{"formula": "SiF4 on bare beta-Si3N4(0001)", "case": "coverage 0.67 per nm², reacted: split into SiF3 (on N and Si) and F (on Si), 1 Si-F bond opened", "xc": "r2SCAN+rVV10", "remark": "not checked against measurements; the surface is metastable, as it has a lower form; other products may be lower", "reactive adsorption energy from the gas (negative if exothermic) [eV]": -4.08}
{"formula": "hexagonal BN", "case": "substitutional silicon impurity at the boron site, at the measured lattice, charge 0, spin 1/2, about C3v symmetry, nucleus: Si with 3 N at 1.69 Å, part of the defect and with the most spin", "xc": "r2SCAN on HSE06 geometries", "spin-up minus spin-down electron count in the atom's Voronoi cell [electrons]": 0.582}
{"formula": "hydroxylated bixbyite In2O3(111), with 3.4 bridging OH per nm²", "case": "surface In atom (bonded to 5 O, and to O of the adsorbate; 1.7 Å below the adsorbate-free surface's top heavy atom; one of 2 alike) beside reacted acetic acid (split into C2H3O2 (on In) and H (on O)), coverage 0.56 per nm²", "xc": "r2SCAN+rVV10", "remark": "other products may be lower", "smallest bond length d(In–O) [Å]": 2.10, "largest bonded In–O distance [Å]": 2.28, "In(surface)-O(adsorbate) bond distance [Å]": 2.33}
{"formula": "amorphous In-Ga mixed oxide with a molar In-to-Ga ratio of 2:1", "case": "O atom (of a hydroxyl; neighbours In at 2.20 Å (which has 6 O), In at 2.20 Å (7 O), In at 2.48 Å (6 O); H at 0.989 Å; 0.99 Å from the defect) at interstitial H (charge +1; as a hydroxyl; nearest metals In at 2.5 Å, In at 2.6 Å, Ga at 2.6 Å, In at 3.0 Å and In at 3.3 Å)", "xc": "HSE06 on r2SCAN geometries", "remark": "such values missed their lab check; a learned potential made the glass", "electric quadrupole coupling constant C_Q of the O-17 nucleus [MHz]": -5.02, "η_Q": 0.56}
{"formula": "HfZrO4", "sg": "Pc", "case": "Al on Zr's site next to interstitial H, net spin 1 μB at charge -1 and 0 μB at charge -2, in a metastable form at charge -1", "xc": "DFT (r2SCAN)", "remark": "one charge is never the lowest (negative U); the host also self-traps holes; such barriers missed their lab check, and real ones can be far lower", "Marcus activation energy for hole capture by the defect in charge state -2 [eV]": 0.00}
{"formula": "amorphous In3GaZn2O8 with an amorphous HfO2 overlayer", "case": "Hf atom (bonded to 6 O at 2.00 to 2.27 Å; 3.1 Å from the defect's centre; 4.4 Å into the amorphous HfO2 from the interface) at an O vacancy (charge +2; 5.5 Å into the amorphous HfO2 from the interface) in a stack", "xc": "PBEsol ΔSCF on HSE06 geometries", "remark": "atoms' shifts narrowly missed their lab check; one small model of the interface; includes a wider rearrangement of the stack; atoms move off their sites; the frozen core made Hf's shifts 21% too large in test molecules", "screening part of the defect-induced Hf 4f core-level shift (same atom, with vs. without the defect) [eV]": -0.03}
{"formula": "anatase TiO2", "sg": "I4_1/amd, No. 141", "case": "substitutional cobalt impurity at the titanium site, N↑ − N↓ equivalent to 1 μB at q = 0 and 2 μB at q = -1, higher-lying local minimum at q = -1", "xc": "HISS", "remark": "the same atoms are lower as another defect; a lower electronic state was found; this method missed its lab check", "(−1/0) charge transition level above the VBM [eV]": 1.56, "(−1/0) charge transition level below the CBM [eV]": 2.91}
{"formula": "ligand-exchange pathway from WH3Br2 + BH3 to WH4Br + BH2Br in the gas phase", "xc": "ωB97X-D3(BJ)", "molar reaction entropy Δ_rS at T = 298 K and p = 1 bar [J/(mol K)]": 19.5, "ΣZPE(products) − ΣZPE(reactants) [kJ mol⁻¹]": -0.4}